- strontium indium tantalum oxide Sr₂InTaO₆ (space group C2/m, No. 12), (311̄) surface plane, outermost layer O, subsurface O and O, from the bulk band edges: HSE E_vac − E_VBM 7.48 eV
- aluminum rhodium oxide AlRhO₃ (space group P6₃/mmc, No. 194), (101̄0) surface plane, outermost layer AlO₂, subsurface Rh₂O₂, from the bulk band edges: r²SCAN E_vac − E_VBM 5.43 eV
- kesterite CZGS, (112) surface plane, outermost layer 3 S (out of 4 S), subsurface Cu₂ZnGe, from the bulk band edges: HSE E_vac − E_VBM 6.38 eV
- AgOTf (AgCSO₃F₃) (space group R3̄, No. 148), (101̄1) surface plane, outermost layer F, subsurface AgO, from the bulk band edges: HSE E_vac − E_VBM 7.61 eV
- barium phosphide BaP₈ (space group P1̄, No. 2), (010) surface plane, outermost layer P, subsurface BaP₂, from the bulk band edges: r²SCAN E_vac − E_VBM 4.52 eV
- strontium calcium selenide SrCa₄Se₅ (space group C2/m, No. 12), (312̄) surface plane, outermost layer SrCa₄Se₅, subsurface SrCa₄Se₅, from the bulk band edges: r2SCAN+rVV10 E_vac − E_VBM 4.89 eV
- Ba3CoSb2O9 (space group P63/mmc), (10-10) surface, ending in half a plane of Ba2Co2 over O, from the bulk band edges: HSE E_vac − E_VBM 4.88 eV
- silver copper aluminum sulfide AgCuAl₂S₄ (space group I4̄2m, No. 121), (103) surface plane, outermost layer a half-occupied layer of Ag, subsurface S, from the bulk band edges: r²SCAN E_vac − E_VBM 5.41 eV